Computed values

compound  symmetry  system  method  remark  result
monoclinic Ag2 Al7 La2 Sr1  C2/m  Pb on the Ag site, site fraction 1/6  PET-MAD-S 1.6 (machine-learned potential)  -  ΔE_sub 0.87 eV
orthorhombic Ca2 O4 Pt1 (1 0 0) surface  Pbam  5.7 Å thin film  GGA-PBEsol  -  VBM depth below vacuum 3.92 eV
trigonal Hf1 S6 Zr2  P3̄1m  2D form, 2-layer slab  LDA  -  electron affinity (EA) 5.54 eV
tetragonal Cu3 Ir1 Mg4  P4/mmm  neutral antisite Mg on the Cu sublattice (site 3 of 3), 32-atom cell, chemical potentials of the pure elements  GGA-PBEsol  -  ΔEf 0.66 eV
cubic Pt3 V1 (3 1 1) surface  Pm3̄m  4.7 Å thin film  r²SCAN  doubtful  WF 5.26 eV
CaMgSb  I4/mmm  -  r²SCAN  -  a 4.459 Å; c 16.12 Å; mass density 3.858 g/cm³; average nearest-neighbor distance ⟨dNN⟩ 3.122 Å; shortest interatomic contact 3.080 Å
Mo  -  slab model of the (001) surface, ~8 Å thick, outermost Mo replaced by Fe  HSE12s  -  highest spin moment of any atom 3.560 μB
rhombohedral Ag2 Ba1 In4 Rh1 (112̄0) surface  R3̄m  11.5 Å thin film  BEEF-vdW  -  WF 3.85 eV
rhombohedral Gd1 O2 Rb1 (112̄0) surface  R3̄m  3.5 Å thin film  GGA-PBEsol  -  electron affinity (EA) 1.38 eV
tetragonal Cd3 Pd6 Pt2 Zn1  I4mm  -  r²SCAN  -  formation energy per atom -0.32 eV per atom
orthorhombic C1 F3 La3 O9 Si2  Amm2  -  HSE  -  theoretical electronic band gap 4.73 eV
TcBr3  Pmmn  neutral Br vacancy (site 1 of 4), 32-atom cell, Br-rich  rVV10  -  ΔEf 2.61 eV
monoclinic Cd4 S4 Te1 Zn1  Cm  neutral Cd monovacancy (site 2 of 4), 30-atom cell, chemical potentials of the pure elements  HSE  doubtful: it includes the strain energy of another functional's geometry  ΔEf 2.09 eV
D022 TaAl₃  -  Fe on the Al site (site 1 of 2), site fraction 1/27  r²SCAN  -  DOS near EF (about ±0.4 eV) 0.232 states/eV per atom; spin polarization P close to the Fermi level -16.80 %; total magnetic moment per cell 3.874 μB; highest spin moment of any atom 3.120 μB
tetragonal Nb1 Sb1 Ti1 (1 0 0) surface  I4mm  8.8 Å thin film  r²SCAN  -  γ_surf 1.83 J/m²
cubic Cu1 Ga1 Ge1  F4̄3m  Al on the Ga site, site fraction 1/8  r²SCAN  -  DOS near EF (about ±0.4 eV) 0.310 states/eV per atom